Calculated properties

Within rev-vdW-DF2, the band of the Si-O stretch of O bonded to Hf and Si (one mode per cell) at the reacting site before the step O-H* + O-Hf(OH)3* → (O)2Hf(OH)2* + H2O (earlier: HfCl4 binds at O-H and loses Cl as HCl, then H2O replaces the grafted group's Cl with OH, releasing HCl (three times)) on amorphous SiO2 with 4.1 OH per nm² (1.5 nm² cell) (remark: not checked against measurements; one small patch, and a learned potential made the glass) is found to have a per-cell infrared absorption intensity for light polarized normal to the surface of 260 km/mol.